| crystal | symmetry | case | theory | E_f [eV/atom] |
|---|---|---|---|---|
| Cu2Ni2InSb | Imm2 | 1 + 1 superlattice | vdW-DF-cx | 0.08 |